Computed values

Calculations on CsCl-type ScAl (+4.5% biaxial strain in the (111) plane) with GGA-PBEsol yield a computed band gap of 0.00 eV.

With GGA-PBE, we obtain for FeCoSi (P-3m1) (+1.2% biaxial strain in the (0001) plane) a largest spin moment on one atom of 2.714 μB and a mean in-plane stress, positive in tension of 5.235 GPa.